Computed values

[DFT-PBE] Mo-Pt-Pd compound Mo2Pt3Pd [Pmm2, orthorhombic], +2% biaxial strain in the (001) plane, other dimensions held: near-Fermi-level density of states (DOS, window half-width ≈ 0.2 eV) = 0.659 states/eV per atom